Within HSE06 ΔSCF on r2SCAN+rVV10 geometries, a surface O atom (bonded to 2 Zn, and to C of the adsorbate; 0.8 Å below the adsorbate-free surface's top heavy atom) beside intact adsorbed hexafluorobutadiene on bare amorphous InGaZnO4 substrate (coverage 0.86 × 10¹⁴ cm⁻²) (remark: its lab check passed, but had no case like this; one small patch, and a learned potential made the glass; a bond of the surface opens) is found to have a core-level O 1s binding energy (from the vacuum level of the adsorbate-free surface, calibrated to one measured line) of 538.47 eV and a core-level O 1s binding-energy shift (relative to the substrate's own line) of 2.43 eV.

A surface O atom (bonded to 3 Mo, and to Si of the adsorbate; 0.3 Å above the adsorbate-free surface's top heavy atom; one of 2 alike) beside reacted Si2Cl6 (split into Cl4Si2 (on O) and 2 × Cl (on Mo)) on Mo(110)-(2×1)-O (θ = 1/2, 3-fold hollow sites) (coverage 0.89 × 10¹⁴ cm⁻²) was studied in PBEsol ΔSCF on r2SCAN+rVV10 geometries (remark: its lab check passed, but had no case like this; other products may be lower), where its core-level O 1s binding energy (from the Fermi level, calibrated to one measured line) equals 531.90 eV.

A surface O atom (bonded to H and Si, and to Hf of the adsorbate; 0.1 Å above the adsorbate-free surface's top heavy atom) beside the adsorbed product of the step O-H* + Hf(NEtMe)4 → O-Hf(NEtMe)3* + HNEtMe on (101)-oriented α-cristobalite SiO2 with a single-silanol surface concentration of 4.9 × 10¹⁴ cm⁻² (coverage 0.61 × 10¹⁴ cm⁻²) was studied in PBEsol ΔSCF on r2SCAN+rVV10 geometries (remark: its lab check passed, but had no case like this; the product may have lower forms), where its core-level O 1s binding energy (from the vacuum level of the adsorbate-free surface, calibrated to one measured line) equals 538.81 eV and its core-level O 1s binding-energy shift (relative to the substrate's own line) equals 0.87 eV.

Within HSE06 ΔSCF on r2SCAN+rVV10 geometries, a surface O atom (bonded to H and 2 Al, and to Ga of the adsorbate; donating an H bond to O; 0.2 Å above the adsorbate-free surface's top heavy atom) beside the adsorbed product of the step O-H* + GaEt3 → O-GaEt2* + C2H6 on hydroxylated α-Al2O3(0001) surface with 15.3 bridging OH groups per nm² (coverage 0.73 × 10¹⁴ cm⁻²) (remark: its lab check passed, but had no case like this; the product may have lower forms) is found to have a core-level O 1s binding energy (from the vacuum level of the adsorbate-free surface, calibrated to one measured line) of 536.06 eV and a core-level O 1s binding-energy shift (relative to the substrate's own line) of 1.91 eV.

An O atom (bonded to H and Si) of gaseous tris(tert-butoxy)(hydroxy)silane (Si(OH)(OtBu)3) (isolated molecule) was studied in HSE06 ΔSCF on r2SCAN+rVV10 geometries, where its core-level O 1s binding energy (from the vacuum level, calibrated to one measured line) equals 538.07 eV and its core-level O 1s binding-energy shift (relative to O bonded to 2 H in gaseous H2O) equals -1.83 eV.

A surface O atom (bonded to 3 Hf; 3.9 Å below the adsorbate-free surface's top heavy atom) beside intact adsorbed TaCl5 on amorphous HfO2 surface at a coverage of 6.7 OH per nm² (coverage 0.84 × 10¹⁴ cm⁻²) was studied in HSE06 ΔSCF on r2SCAN+rVV10 geometries (remark: its lab check passed, but had no case like this; one small patch, and a learned potential made the glass; a bond of the surface opens), where its core-level O 1s binding energy (from the vacuum level of the adsorbate-free surface, calibrated to one measured line) equals 534.20 eV and its core-level O 1s binding-energy shift (relative to the substrate's own line) equals -0.15 eV.

Within r2SCAN ΔSCF on r2SCAN+rVV10 geometries, a surface O atom (bonded to H and In, and to Hf of the adsorbate; 0.8 Å above the adsorbate-free surface's top heavy atom) beside the adsorbed product of the step O-H* + HfCl4 → O-HfCl3* + HCl on hydroxylated bixbyite In2O3(111) substrate with 3.4 × 10¹⁴ bridging OH groups/cm² (coverage 0.56 × 10¹⁴ cm⁻²) (remark: its lab check passed, but had no case like this; the product may have lower forms) is found to have a core-level O 1s binding energy (from the vacuum level of the adsorbate-free surface, calibrated to one measured line) of 536.04 eV, a core-level O 1s binding-energy shift (relative to the substrate's own line) of 2.17 eV, an initial-state part of the O 1s shift (relative to the substrate's own line) of 0.83 eV and a final-state (screening) part of the O 1s shift (relative to the substrate's own line) of 1.34 eV.

Within r2SCAN ΔSCF on r2SCAN+rVV10 geometries, an O atom (in MoO2; bonded to Mo) of the adsorbed product of the step MoO2Cl* → MoO2* + Cl* (earlier: MoO2Cl2 dissociates at its bond to Cl) on clean anatase TiO2(101) surface (coverage 0.86 × 10¹⁴ cm⁻²) (remark: its lab check passed, but had no case like this; the product may have lower forms) is found to have a core-level O 1s binding energy (from the vacuum level of the adsorbate-free surface, calibrated to one measured line) of 536.04 eV, a core-level O 1s binding-energy shift (relative to the substrate's own line) of 0.46 eV, an initial-state part of the O 1s shift (relative to the substrate's own line) of 0.24 eV and a final-state (screening) part of the O 1s shift (relative to the substrate's own line) of 0.22 eV.

Within RPBE ΔSCF on r2SCAN+rVV10 geometries, an O atom (in O3Ru; bonded to Ru) of the adsorbed product of the step RuO4 → RuO3* + O* on clean Cu(111) surface (coverage 1.14 × 10¹⁴ cm⁻²) (remark: its lab check passed, but had no case like this; the product may have lower forms) is found to have a core-level O 1s binding energy (from the Fermi level, calibrated to one measured line) of 529.53 eV.

A surface O atom (bonded to O and 3 Zr; 2.5 Å below the adsorbate-free surface's top heavy atom; O-O 1.48 Å, O-Zr 2.20 to 2.68 Å) beside reacted F2 (split into 2 × F (on Zr)) on clean m-ZrO2(-111) (coverage 0.75 × 10¹⁴ cm⁻²) was studied in PBEsol ΔSCF on r2SCAN+rVV10 geometries (remark: its lab check passed, but had no case like this; other products may be lower; less sure, as electrons probably drifted into a level that the hole pulls down), where its core-level O 1s binding energy (from the vacuum level of the adsorbate-free surface, calibrated to one measured line) equals 537.43 eV and its core-level O 1s binding-energy shift (relative to the substrate's own line) equals 2.09 eV.

Within RPBE ΔSCF on r2SCAN+rVV10 geometries, an O atom (bonded to C and Si, and to Si of the surface) of intact adsorbed SiMe3(OMe) on bare CoSi2(111), ending in a Si-Co-Si trilayer (coverage 0.91 per nm²) (remark: its lab check passed, but had no case like this) is found to have a core-level O 1s binding energy (from the Fermi level, calibrated to one measured line) of 533.07 eV.

Within r2SCAN ΔSCF on r2SCAN+rVV10 geometries, a surface O atom (bonded to 4 Mg, and to Si of the adsorbate; 0.5 Å above the adsorbate-free surface's top heavy atom) beside intact adsorbed SiH2Cl2 on MgO(100) (clean surface) (coverage 0.71 × 10¹⁴ cm⁻²) (remark: its lab check passed, but had no case like this; a bond of the surface opens) is found to have a core-level O 1s binding energy (from the vacuum level of the adsorbate-free surface, calibrated to one measured line) of 535.87 eV, a core-level O 1s binding-energy shift (relative to the substrate's own line) of 2.00 eV, an initial-state part of the O 1s shift (relative to the substrate's own line) of 2.00 eV and a final-state (screening) part of the O 1s shift (relative to the substrate's own line) of 0.00 eV.

Within r2SCAN ΔSCF on r2SCAN+rVV10 geometries, an O atom (bonded to H and C) of intact adsorbed acetic acid on bare Si0.5Ge0.5(100), with buckled dimers (p(2×2)) (coverage 0.82 per nm²) (remark: one random arrangement of the alloy; less sure, as electrons probably drifted into a level that the hole pulls down) is found to have a core-level O 1s binding energy (from the vacuum level of the adsorbate-free surface, calibrated to one measured line) of 538.99 eV.

Within r2SCAN ΔSCF on r2SCAN+rVV10 geometries, an O atom (in ClMoO2; bonded to Mo) of the adsorbed product of the step MoO2Cl2 → MoO2Cl* + Cl* on GaN(10-10) (clean surface) (coverage 1.01 × 10¹⁴ cm⁻²) (remark: its lab check passed, but had no case like this; the product may have lower forms; less sure, as electrons probably drifted into a level that the hole pulls down) is found to have a core-level O 1s binding energy (from the vacuum level of the adsorbate-free surface, calibrated to one measured line) of 536.04 eV.

Within HSE06 ΔSCF on r2SCAN+rVV10 geometries, an O atom (in ClMoO2; bonded to Mo, and to Zn of the surface) of the adsorbed product of the step MoO2Cl2 → MoO2Cl* + Cl* on bare w-ZnO(10-10) (coverage 0.75 × 10¹⁴ cm⁻²) (remark: its lab check passed, but had no case like this; the product may have lower forms; less sure, as electrons probably drifted into a level that the hole pulls down) is found to have a core-level O 1s binding energy (from the vacuum level of the adsorbate-free surface, calibrated to one measured line) of 536.24 eV and a core-level O 1s binding-energy shift (relative to the substrate's own line) of 0.87 eV.

An O atom (bonded to 4 Zr at 2.20 to 2.23 Å; 4.4 Å into the monoclinic ZrO2(010) from the electrode's outer plane) in a stack of m-ZrO2(010) with TiN(001) top and bottom electrodes and 5.5 additional O atoms per nm² was studied in PBEsol ΔSCF on r2SCAN geometries (remark: atoms' shifts narrowly missed their lab check; one small model of the interface; the oxide's binding energies are probably too high), where its core-level O 1s binding energy (from the Fermi level, calibrated to one measured line) equals 530.67 eV.